compound & symmetry & functional & remark & result \\
\hline
Ce$_3$B$_2$N$_4$ & No. 71 & r2SCAN & the magnetic order is undecided & size of the spin polarisation at Fermi level 0.0 % \\
Ca2Co2O5 & Pnma & r2SCAN+U & the magnetic order is undecided & size of the spin polarisation at Fermi level 100 % \\
Cd3Mn2O5 & C2/m & r2SCAN+U & - & size of the spin polarisation at Fermi level 0.0 %; lead of parallel spins over the best other order -13 meV per magnetic atom \\
ordered Ta$_{0.5}$Nb$_{0.5}$S$_2$ & No. 187 & r2SCAN+rVV10 & - & size of the spin polarisation at Fermi level 59 % \\